Simulation summary

tetragonal GaCa2BaO4F (I4/mcm, tetragonal) by r²SCAN → theoretical smallest direct gap 5.019 eV
rhombohedral ordered AlAs0.75Sb0.25 (R3m, rhombohedral), +1% uniaxial strain along [0001] by HSE → theoretical smallest direct gap 1.441 eV, hole mass (harmonic mean over directions) 0.270 m_e, energy relative to the unstrained cell 0.946 meV/atom, uniaxial stress, positive in tension 1.265 GPa
Na2ThP2 (P-3m1) by GGA-PBEsol → theoretical smallest direct gap 1.566 eV
triclinic C3H5N9 (P-1, triclinic), -3% biaxial strain in the (001) plane by HSE06+D3 → theoretical smallest direct gap 4.794 eV, energy relative to the unstrained cell 3.433 meV/atom, mean in-plane stress, positive in tension -1.636 GPa
orthorhombic CuScO3 (Pbcm, orthorhombic) by HSE → theoretical smallest direct gap 2.701 eV, median energy of the optical transitions 4.975 eV
PbBiSbB2O7 (R3), on the lattice of BaBiSbB2O7 by RS-DDH → theoretical smallest direct gap 4.238 eV
triclinic C10H4Cl5NO2S (P-1, triclinic), -2% uniaxial strain along [001] by rVV10 → theoretical smallest direct gap 2.009 eV
monoclinic SiGe5O12 (Cm, monoclinic), at 6 GPa by optPBE-vdW → theoretical smallest direct gap 3.854 eV